reaction TaNF* + H* → TaN* + HF* on N-terminated ε-TaN(10-11); r2SCAN+rVV10//rev-vdW-DF2 (remark: the same calculation in rev-vdW-DF2 missed its lab check; a reactant or product has no intact minimum); activation barrier from the separately adsorbed reactants: 4.00 eV
dried amorphous SiO2, with strained, exposed Si and 1.4 free OH per nm², reaction SiHCl3 → SiCl3* + H*, 1.45 nm² cell, gas at 10 Pa; transition-state theory on HSE06-D3(BJ)//r2SCAN+rVV10 (remark: r2SCAN+rVV10 missed its lab check on sticking probabilities; one patch of a glass that a learned potential made; the slab has a lower form); Arrhenius activation energy of the reaction from the adsorbed state (250 °C): 0.74 eV; log10 of the rate constant of the reaction from the adsorbed state in s⁻¹ (250 °C): 4.6; log10 of the reverse rate constant in s⁻¹ (250 °C): -3.6; log10 of the forward rate per site in s⁻¹, ignoring the reverse reaction (250 °C): -1.3
O_i defect in amorphous In-Ga oxide, cation ratio In:Ga = 1:2, E$_F$ = E$_{CBM}$, μ_O = ½E(O$_2$), peroxide site, bond lengths at q = 0: O(1)–Ga 1.83 Å, O(1)–In 2.26 Å, O(2)–In 2.14 and 2.45 Å; r2SCAN meta-GGA (remark: a learned potential made the glass; not checked against measurements, and a related check on crystals missed; one site in one model); formation energy (charge 0): 0.88 eV
Ti on W's site in amorphous W36Si14N50, mean over sites; PBEsol on r2SCAN geometries (remark: not checked against measurements; a learned potential made the glass); substitution energy (against bulk Ti and bulk W): -2.22 eV
gas-phase reaction YCl3(py) → YCl3 + pyridine, py: pyridine; a collision-limit estimate on CCSD(T)//PBE0-D3(BJ) (remark: not checked against measurements); log10 of an upper bound on the high-pressure rate constant in s⁻¹ (200 °C): -0.2; log10 of an upper bound on the high-pressure rate constant in s⁻¹ (300 °C): 2.9; log10 of an upper bound on the high-pressure rate constant in s⁻¹ (400 °C): 5.2
splitting of Mo(PF$_3$)$_3$* into Mo(PF$_3$)$_2$* and PF$_3$* on the Mo$_3$Si(110) surface with silicon as the outermost layer; r2SCAN+rVV10//rev-vdW-DF2 (remark: the same calculation in rev-vdW-DF2 missed its lab check); activation barrier from the adsorbed reactant: 1.48 eV
gas-phase ion-pair formation e⁻ + AuMe(N2) → AuMe⁻ + N2⁺ + e⁻; ωB97M-V//ωB97X-D3(BJ) (remark: not checked against measurements; unsure, as CCSD(T) disagrees); thermochemical threshold energy at 0 K: 15.99 eV
isolated neutral Mg–Zn diatomic system, most stable electronic state found, plus sign indicates excess positive charge on the Zn side; scalar-relativistic r2SCAN; dipole moment (0.2 Å apart): -5.89 D; dipole moment (0.25 Å apart): -3.96 D; dipole moment (0.3 Å apart): -3.47 D; dipole moment (0.35 Å apart): -2.44 D; dipole moment (0.4 Å apart): -0.17 D; dipole moment (0.45 Å apart): 1.06 D
isolated Cu adatom on Cu(111) biaxially compressed by 1.5%; RPBE (remark: not checked against measurements); hopping diffusion barrier in the easiest direction: 0.047 eV
an isolated pair of neutral Li and In atoms, lowest electronic state found, positive if the In end is positive; scalar-relativistic r2SCAN; dipole moment (0.8 Å apart): -2.87 D; dipole moment (0.9 Å apart): -2.46 D; dipole moment (1 Å apart): -2.22 D; dipole moment (1.1 Å apart): -2.09 D; dipole moment (1.2 Å apart): -2.02 D; dipole moment (1.3 Å apart): -1.99 D
clean C54-TiSi$_2$(001), surface Ti atom (bonded to H and 8 Si, and to C and Co of the adsorbate; level with the adsorbate-free surface's top heavy atom) beside intact adsorbed CoCp2, surface coverage 0.64 nm⁻²; PBEsol ΔSCF on r2SCAN+rVV10 geometries (remark: its lab check passed, but had no case like this; the thin slab distorts; the surface is metastable, as it has a lower form; partly dissociated, with a bond stretched by over 18%; its calibration, in a metal, may not carry over); core-level Ti 2p3/2 binding energy (from the Fermi level, calibrated to one measured line): 453.88 eV
gas-phase dissociative ionization e⁻ + Hf(EtCp)(NMe2)2 → Hf(EtCp)(NMe2)⁺ (rearranged) + NMe2 + 2 e⁻; ωB97M-V//ωB97X-D3(BJ) (remark: not checked against measurements); thermochemical threshold energy at 0 K: 9.10 eV